Calculated properties

rock-salt PbSe (Fm-3m), neutral Ar interstitial, 32-atom supercell, Pb-rich conditions by MACE-MPA-0 (machine-learned potential) → formation energy 1.26 eV